First-principles data

| Formula | Space group | System | Theory | Remark | Result |
|---|---|---|---|---|---|
| hexagonal La2O3 | P-3m1 | Zn migration by the interstitial mechanism, path: the lowest for long-range travel within one plane, charge 0 | DFT-PBEsol | not checked against measurements | migration barrier Em 1.30 eV; activation volume for migration (positive when the barrier increases with pressure) 25.1 Å3; biaxial strain sensitivity of the activation energy for migration, (001) plane, tension positive 188 meV/%; lowest (signed) strain coefficient of the migration energy among orientations, under uniaxial tension along [100] -15 meV/%; upper limit over orientations of the slope of hopping barrier versus tensile strain, uniaxial loading along [100] 110 meV/% |
| gas-phase dissociative ionization e⁻ + GaMe2(NCO) → GaMe2 + NCO⁺ + 2 e⁻ | - | - | B2GP-PLYP-D3(BJ)//ωB97X-D3(BJ) | not checked against measurements | reaction threshold energy from thermochemistry at 0 K 16.55 eV |
| CH2CH* → C2H2* + H* on the N-terminated ε-TaN(10-11) surface | - | - | r²SCAN+rVV10//rev-vdW-DF2 | the same calculation in rev-vdW-DF2 missed its lab check; the barrier may be too low, as DFT didn't follow the whole path | Ea from the adsorbed reactant 0.44 eV |
| an extra Y atom in amorphous Al2O3 | - | charge +3, Fermi level at mid-gap, mean over cells' lowest sites | HSE06 on r²SCAN geometries | not checked against measurements; a learned potential made the glass; the glass settled further in some cells | E_sol vs. isolated Y atom -8.51 eV |
| amorphous In-Ga-Zn oxide (In:Ga:Zn = 1:3:6) | - | O atom (bonded to 1 In, 1 Ga and 1 Zn; 3.53 Å from the defect) at an O vacancy holding one H (charge +1; as H on metal; the missing O was bonded to 1 In, 1 Ga and 1 Zn; nearest metals Ga at 2.0 Å, Zn at 2.3 Å, In at 2.7 Å, Zn at 3.3 Å and Zn at 3.5 Å) | LAK on r²SCAN geometries | such values missed their lab check; a learned potential made the glass; includes a lasting rearrangement of the glass | ¹⁷O quadrupolar coupling constant C_Q 4.81 MHz |
| amorphous Ga-Zn-O with Ga:Zn = 5:1 | - | Ga atom (bonded to 4 O; 2.48 Å from the defect) at an O vacancy holding one H (charge +1; as H on metal; the missing O was bonded to 3 Ga; nearest metals Ga at 2.0 Å, Ga at 2.4 Å, Ga at 2.5 Å, Ga at 3.1 Å and Zn at 3.5 Å) | HSE06 on r²SCAN geometries | such values missed their lab check; a learned potential made the glass | NQCC C_Q for Ga-71 -28.0 MHz |
| Mg/Zr co-substituted wurtzite Al0.75Sc0.25N with cation-site fractions of 8.33% Mg and 8.33% Zr | - | stress-free, one quasi-random Al28Sc12Zr4Mg4N48 cell, single domain | DFT (LDA) | not checked against measurements | piezoelectric tensor element e33 3.22 C m⁻²; piezoelectric tensor element e31 -0.85 C m⁻²; piezoelectric tensor element e15 -0.26 C m⁻²; e31,f -3.64 C m⁻² |
| Ta5P3 | No. 62 | - | rev-vdW-DF2 | - | minimum P-P distance 3.290 Å; minimum P-Ta distance 2.430 Å; minimum Ta-Ta distance 2.824 Å |